Formula	Space group	Theory	Calculated smallest direct band-gap energy Eg,dir [eV]
monoclinic Al3BN4	Cm	DFT (r2SCAN)	4.53